Simulation summary

Within PBEsol on rescaled r2SCAN geometries, an extra N atom in amorphous Ta50Si20N30 (mean over cells, without zero-point energy) (remark: not checked against measurements; exchange with the host's own atoms wasn't searched, and may be easier; for H in metallic glasses such barriers are mostly above the measured ones; a learned potential made the glass) is found to have a per-atom permeation barrier relative to gaseous N2 of 0.63 eV.
Hf-site Pt (PtHf) in ordered Hf0.5Zr0.5O2 (Pc, No. 7) (polar orthorhombic phase, Hf and Zr in alternate (001) planes, charge -3, spin 1/2, about C1 symmetry, nucleus: Zr with 7 O at 2.07 to 2.32 Å, 3.9 Å from the atom with the most spin) was studied in DD-PBE0 on HSE06 geometries (remark: hardly checked against measurements for such a metal; this charge is never the stable one; the isotropic part lacks core polarization), where its ⁹¹Zr anisotropic hyperfine coupling constant b (A∥ = a + 2b) equals -1.60 MHz.
Within r2SCAN-D4//ωB97X-D3(BJ), an intermediate complex in the gas-phase protolytic reaction between PtF6 and HBr forming PtBrF5 and HF (triplet, whose only reacting bonds are the old Pt-F and the new H-F) (remark: not checked against measurements; strong spin-orbit coupling is left out) is found to have a H − H(separated reactants) at 298 K of -44.0 kJ/mol.
Within HSE06 ΔSCF on r2SCAN+rVV10 geometries, an N atom (in C12H31GaN3; bonded to 2 C and Ga) of reacted Ga(NEt2)3 (turned into C12H31GaN3 (with H from the slab, on O)) on α-cristobalite SiO2(101) with 4.9 single silanols per nm² (coverage 0.61 per nm²) (remark: its lab check passed, but had no case like this; other products may be lower) is found to have a N 1s binding energy (referenced to the vacuum level of the adsorbate-free surface, calibrated to one measured line) of 403.14 eV.
Within RPBE on r2SCAN geometries, an Mg atom occupying an Ta site in amorphous Ta50N32O18 (mean over sites) (remark: not checked against measurements; a learned potential made the glass; sites were chosen for an easy hop of the host's atom) is found to have an E_bind to an adjacent Ta vacancy (> 0 for attraction) of 0.04 eV and an Ea(vacancy hop) − Ea(Ta self-hop), from barrier difference minus vacancy binding of -1.15 eV.
interstitial H near the interface of SiO2 on relaxed Si0.75Ge0.25(001) (8.6 Å into the Si0.75Ge0.25 from interface 1, bonded to 2 Si at charge +1, bonded to 1 Si at charge -1, Fermi level at the VBM of Si0.75Ge0.25, against H2 molecules) was studied in HSE06 (remark: one site in one model; not checked against measurements), where its formation energy, charge state +1 equals 1.00 eV and its formation energy, charge state 0 equals 1.75 eV.
The reaction SiCl2(g) → SiCl2* (addition to dangling bonds; one Si atom bonds to the bare site) at a bare Si atom on otherwise H-covered cubic SiC(001)-2×1 (3C polytype) (a neighbouring Si bears H, 1.52 nm² cell) was studied in r2SCAN+rVV10, where its Si-Si bond length of the newly formed bond in the product equals 2.39 Å.
Within rev-vdW-DF2, Al(CH3)3F on Al-terminated Al3Ta(110) with 8.6 C atoms per nm² preadsorbed (1.4 nm² cell) (remark: this method missed its lab check on clean surfaces; the surface itself rearranges; the layer rearranges into a lower form than its reference; the layer has a lower arrangement that the search missed; may include a further rebuilding of the surface) is found to have a ΔE_form (ref. Al(s), CH4(g), HF(g), H2(g)) of -1.80 eV.
Within r²SCAN, F at an interstitial site (F_i) in TiC (Fm-3m, No. 225) (most stable site, F takes a site of C and pushes that atom out, F next to 6 Ti and 1 C, host C displaced off the lattice sites, F taken from HF with release of H2) (remark: not checked against measurements) is found to have a heat of solution without zero-point correction of 1.92 eV and a solution energy E_sol including zero-point energy of 1.86 eV.
A freestanding (010) thin film (t = 0.74 nm) of Ni2Si (Pnma, No. 62) (4 atomic layers, 300 K, current along [100]) was studied in PBEsol on rescaled r2SCAN geometries (remark: not checked against measurements), where its ballistic Landauer conductance per unit width at μ − EF = -0.2 eV equals 4.31 G₀/nm, its ballistic Landauer conductance per unit width at μ − EF = -0.1 eV equals 4.46 G₀/nm, its ballistic Landauer conductance per unit width at μ − EF = +0.1 eV equals 6.26 G₀/nm and its ballistic Landauer conductance per unit width at μ − EF = +0.2 eV equals 7.01 G₀/nm.
Within PBEsol ΔSCF on r2SCAN+rVV10 geometries, an F atom (bonded to Cl, and to Hf of the surface) of intact adsorbed ClF3 on F-terminated monoclinic HfO2(001) (7.6 bridging F/nm²) (coverage 0.95 per nm²) (remark: its lab check passed, but had no case like this; one of several forms of this termination; the surface is metastable, as it has a lower form; at best metastable, as a reacted form is lower; less sure, as electrons probably drifted into a level that the hole pulls down) is found to have a F 1s binding energy (referenced to the vacuum level of the adsorbate-free surface, calibrated to one measured line) of 691.59 eV.
Within RPBE//r2SCAN+rVV10, the etch step (*P)2(*PF)InF → the surface without it + InF(g) (InF leaving; once the site has reacted with 1 F2) on clean InP(110) (1.47 nm² cell) (remark: not checked against measurements; the saddle covers only part of the step) is found to have a reaction barrier of 1.88 eV and an overall activation energy with desorption included, taken as the largest climb from any state to a later one of 1.88 eV.
Within RPBE on rescaled r2SCAN geometries, the V_Ru–Ar complex in Ru2Al3 (I4/mmm, No. 139) (Ar next to 9 Al and 5 Ru) (remark: not checked against measurements; the small cell strains the interstitial, raising its energy) is found to have an Eb of interstitial Ar to the vacancy (no ZPE, Eb > 0 for attraction) of 4.92 eV and an Ar–vacancy binding energy (relative to interstitial Ar, positive for attraction, with r2SCAN ZPE correction) of 4.94 eV.
SiF3 on Si-terminated Mo3Si(110) with 14.8 F atoms per nm² preadsorbed (1.35 nm² cell) was studied in rev-vdW-DF2 (remark: the surface itself rearranges; the layer rearranges into a higher form than its reference, and a lower one may exist; the layer has a lower arrangement that the search missed; may include a further rebuilding of the surface), where its d_min(Si_ads-Si_surf) equals 2.39 Å and its r_max(F–Si), adsorbate-internal bonds equals 1.59 Å.
One H2 molecule in amorphous ZnSnO3 (at one cell's lowest site, centred 2.42 Å from the nearest atom of the undisturbed glass, closest contact H to O 2.18 Å, at rest) was studied in r2SCAN+rVV10 (remark: a learned potential made the glass; for the intact gas, which may also react with the glass), where its harmonic vibrational frequency of the guest's highest mode with the glass atoms frozen equals 4260 1/cm, its 2nd highest harmonic vibrational wavenumber of the guest in the rigid glass equals 610 1/cm, its 3rd highest harmonic frequency of the guest (host atoms fixed) equals 540 1/cm, its 4th highest harmonic vibrational wavenumber of the guest in the rigid glass equals 530 1/cm, its 5th highest harmonic vibrational wavenumber of the guest in the rigid glass equals 410 1/cm and its 6th highest harmonic vibrational wavenumber of the guest in the rigid glass equals 370 1/cm.
Within PBEsol on r2SCAN geometries, vacancy-mediated migration of Rh in NbN (P-6m2, No. 187) (on Nb's site, paired with a vacancy of Nb) (remark: not checked against measurements) is found to have an Eb(solute–vacancy), with Eb > 0 for attraction of 0.92 eV.
Within LAK ΔSCF on r2SCAN geometries, an O atom (of a hydroxyl; neighbours Ga at 1.91 Å (which has 3 O), Ga at 2.00 Å (5 O); H at 0.963 Å; 0.96 Å from the defect) at interstitial H (charge -1; as a hydroxyl; nearest metals Ga at 2.5 Å, Ga at 2.6 Å, Ga at 3.1 Å, Ga at 3.1 Å and Ga at 3.2 Å) in amorphous Ga2O3 (remark: a learned potential made the glass; metals trap two of the electrons; includes a lasting rearrangement of the glass; without the cell's charged background, about 0.2 eV higher per unit of positive charge) is found to have an EB(O 1s) − ⟨EB(O 1s, defect-free film)⟩ of 0.47 eV.
An ordered monolayer of the phosphonic acid C6H6F9O3P (R-PO(OH)2 → RPO3H* + ½ H2, R = 1H,1H,2H,2H-perfluorohexyl) on bare Pt(111) surface (3.75 molecules per nm², 1 per cell) was studied in BEEF-vdW on rev-vdW-DF2 geometries (remark: not checked against measurements), where its energy of reaction per attached molecule starting from the unfunctionalised substrate and the gas (negative if downhill) equals -0.81 eV and its work function of the surface without the monolayer equals 5.92 eV.
C-site Os (OsC) in Mo2C (Pbcn, No. 60) (rich limits set by the pure elements or spontaneous vacancies, ignoring other compounds) was studied in RPBE on r2SCAN geometries (remark: not checked against measurements), where its solution energy of Os under Mo-rich conditions, relative to bulk Os equals 4.97 eV and its solution energy of Os under C-rich conditions, relative to bulk Os equals 5.52 eV.
Ti_Hf in a stack of (010)-oriented m-HfO2 between (001)-oriented TiN electrodes with an O excess of 7.5 nm⁻² (10.7 Å from the electrode's outer plane at interface 2, in the monoclinic HfO2, at a site bonded to 7 O, 9.4×10¹³ per cm²) was studied in HSE06 (remark: one site in one model; a hybrid's energy for a metal is a doubtful reference; not checked against measurements), where its formation enthalpy at the electrode's Fermi level, hcp titanium and hcp hafnium references equals 1.75 eV.
Within HSE06 on r2SCAN geometries, an O atom (bonded to 1 In and 2 Ga at 1.88 to 2.21 Å) in amorphous In-Ga-Zn oxide (In:Ga:Zn = 2:3:1) (defect-free, quenched sample 3) (remark: such values missed their lab check; a learned potential made the glass) is found to have a ¹⁷O quadrupole coupling C_Q (eQV_zz/h) of 4.00 MHz.
A C atom (in C2H6In; bonded to 3 H and In; one of 2 alike) of the adsorbed product of the step O-H* + InMe3 → O-InMe2* + CH4 on hydroxylated monoclinic (-111) ZrO2 with surface densities of 2.3 × 10¹⁴ cm⁻² terminal OH, 2.3 × 10¹⁴ cm⁻² bridging OH and 2.3 × 10¹⁴ cm⁻² H2O (coverage 0.75 per nm²) was studied in r2SCAN+rVV10 (remark: the product may have lower forms), where its bond distance R(C–H) equals 1.09 Å, its bond distance R(C–In) equals 2.15 Å and its perpendicular height above the outermost heavy atom of the adsorbate-free substrate equals 2.5 Å.
Within HSE06 ΔSCF on r2SCAN+rVV10 geometries, a Cl atom (in Cl3Si; bonded to Si; one of 2 alike) of the adsorbed product of the step SiCl3* → SiCl2* + Cl* (earlier: Si2Cl6 dissociates at its bond to SiCl3; SiCl3 = trichlorosilyl) on clean (10-10) surface of wurtzite ZnO (coverage 0.75 per nm²) (remark: its lab check passed, but had no case like this; the product may have lower forms) is found to have a Cl 2p3/2 binding energy (referenced to the vacuum level of the adsorbate-free surface, calibrated to one measured line) of 204.29 eV.
Within r²SCAN, vacancy-mediated migration of In in NiAl (Pm-3m, No. 221) (starting from In on Ni's site and a vacancy of Ni, whose lowest pair has In moved to Al's site) (remark: this method missed its lab check; an upper bound) is found to have an Ea for diffusion at constant cv of 2.33 eV.
Within r2SCAN+rVV10, initially clean Co(0001) after adsorption of 1.6 H atoms per nm² (0.63 nm² cell) (remark: this method missed its lab check on level shifts) is found to have a work function Φ of 5.05 eV and a change in work function from the unmodified surface of -0.02 eV.
One impact of a neutral 25 eV Ar atom on Cl-saturated (2×1) dimer surface of Si(100), one Cl per dimer atom, after 6.8 nm⁻² of Cl→F exchange (incident along the normal, on a line that passes 1.31 Å from Si 2.5 Å below the top and 0.63 Å from Si 3.8 Å below the top, slab at 0 K, depths below the host's highest atom, negative above it) was studied in r2SCAN molecular dynamics (remark: one trajectory, not a mean), where its projectile depth after 541.1 fs equals 3.21 Å.
a free-standing wurtzite (P6_3mc) AlN(0001) slab with 7 cation layers (2×2 cell, with 3 × (OH⁻ added on the positive face and H⁺ added on the negative face), doped with 1 In for Al per 33 Å² cell, dopants in the outermost cation layer at the polarization's positive face) was studied in r2SCAN+rVV10 (remark: not checked against measurements), where its mean In ECoN equals 5.1, its mean indium bond length ⟨d⟩ equals 2.197 Å, its average atoms-in-molecules (AIM) charge on indium equals 1.77 e and its mean change in the vectors of bonds distant from the dopant sites equals 0.00 Å.
A Ga atom (bonded to 4 O at 1.82 to 1.95 Å) in amorphous In-Ga oxide (In:Ga = 1:1) (defect-free, quenched sample 8) was studied in HSE06 on r2SCAN geometries (remark: such values missed their lab check; a learned potential made the glass), where its ⁷¹Ga quadrupole coupling C_Q (eQV_zz/h) equals 14.9 MHz.
Within HSE06 on r2SCAN geometries, 1.4×10²¹ cm⁻³ O-doped GaAlAs2 (P-4m2 host, As-site dopant fraction 6.25%) (ordered alloy, periodic array of neutral dopants, at the undoped r2SCAN lattice, site symmetry mm2, no spin-orbit coupling) (remark: not checked against measurements; another form is close in energy, and other methods may prefer it) is found to have a total magnetization per dopant atom of 1 Bohr magnetons, a site-projected magnetic moment of O of 0.04 Bohr magnetons and a magnetic moment μNN on the neighbors of O of 0.25 Bohr magnetons.
An ordered monolayer of the carboxylic acid C7H6O2 (R-COOH → RCOO* + ½ H2, R = phenyl) on bare Cu(110) surface (3.72 molecules per nm², 1 per cell) was studied in r2SCAN+rVV10 on rev-vdW-DF2 geometries (remark: not checked against measurements; a thicker slab binds a little more weakly), where its energy of reaction per attached molecule starting from the unfunctionalised substrate and the gas (negative if downhill) equals -1.75 eV.
Within DD-RSH-CAM, Cd on Zr's site in ZrSiO4 (I41/amd) (remark: a charge may not be stable) is found to have a PL band width W(300 K) for electron capture by the -1 state of 0.83 eV.
Ce-doped β-Ga2O3 (C2/m, 1.67% of Ga sites substituted, 6.3×10²⁰ cm⁻³) (periodic array of neutral dopants, site beside 6 O, at the undoped r2SCAN lattice, no spin-orbit coupling) was studied in r²SCAN (remark: not checked against measurements; dopant states pin the Fermi level, so the carrier count is an estimate), where its mean energy of the minority-spin Ce f level in the conduction band (above the valence band edge) equals 5.28 eV, its bottom of the minority-spin Ce f level in the conduction band (above the valence band edge) equals 5.04 eV, its top of the minority-spin Ce f level in the conduction band (above the valence band edge) equals 5.86 eV, its filling of the minority-spin Ce f level in the conduction band equals 0.0 % and its share on Ce of the minority-spin Ce f level in the conduction band equals 86 %.